Simulation summary

* Ga$_{4}$Al$_{2}$O$_{9}$ in #12, carriers: electrons: HSE06 with spin-orbit coupling where it matters, over all directions m$_{e}$* 0.37 m_e
* SiBAsO$_{6}$ in #1: r²SCAN+rVV10, without spin-orbit coupling, over all directions m$_{e}$* 0.69 m_e
* ZnGeO$_{3}$ in #151: HSE06 with spin-orbit coupling where it matters, over all directions m$_{e}$* 0.29 m_e
* SrSiO$_{2}$(OH)$_{2}$ in #43: HSE06 with spin-orbit coupling where it matters, over all directions m$_{e}$* 0.44 m_e
* Ga(OH)$_{2}$F in #19: r²SCAN m$_{e}$* 0.43 m_e
* Ba8Bi8AtCl39 in P2: r²SCAN, without spin-orbit coupling, over all directions m$_{e}$* 0.52 m_e
* Na3B3C20 in Pm-3n: r²SCAN, without spin-orbit coupling, over all directions m$_{e}$* 1.93 m_e
* CsPrTeCl2 in Pnma: r²SCAN+rVV10 m$_{e}$* 0.82 m_e
* Li$_{2}$MgGeS$_{4}$ in #82: r²SCAN, without spin-orbit coupling, over all directions m$_{e}$* 1.07 m_e
* Sr$_{2}$(AsO$_{4}$)Cl in #14: HSE06 with spin-orbit coupling where it matters, over all directions m$_{e}$* 0.47 m_e
* Ca$_{3}$Al$_{4}$O$_{9}$ in #35: r²SCAN m$_{e}$* 0.45 m_e
* LiPtAsS2 in P21: r²SCAN, over all directions m$_{e}$* 0.56 m_e